Q: What does r2SCAN give for an O atom (bonded to 4 In; 3.37 Å from the defect) at an O vacancy with one H 2.8 Å away (charge -1; as H on metal; the missing O was bonded to 3 In; the metals nearest to the vacant site are In at 1.5 Å, In at 1.9 Å, In at 2.3 Å, In at 2.8 Å and In at 3.4 Å) in amorphous ternary oxide containing indium and zinc in a mole ratio of 5 to 1 (remark: not checked against measurements; a learned potential made the glass; metals trap two of the electrons, and in HSE06 such forms are almost never as stable as charge +1; without the cell's charged background, about 0.2 eV higher per unit of positive charge; with the core hole its sign may differ)?
A: The O 1s BE shift (initial state only) vs. mean O BE of the defect-free film is 0.65 eV and the initial-state ΔBE(O 1s) vs. the same atom without the defect is 0.03 eV.

Q: What does transition-state theory on RPBE//r²SCAN+rVV10 give for the reaction H2O(g) → OH* + H* (dissociative adsorption; OH goes to the Ga atom and H to the P atom) at the two atoms of one dimer (bare Ga and bare P) on clean GaP(001) (2×4) surface reconstructed with mixed dimers (2.36 nm² supercell) (remark: r2SCAN+rVV10 missed its lab check on barriers)?
A: The log10 of the reaction rate per free site (s⁻¹) from the gas phase at 1 Torr and 400 °C is -1.1, the log10 of the reaction rate per free site (s⁻¹) from the gas phase at 1 Torr and 550 °C is -0.4 and the log10 of the reaction rate per free site (s⁻¹) from the gas phase at 1 Torr and 700 °C is 0.2.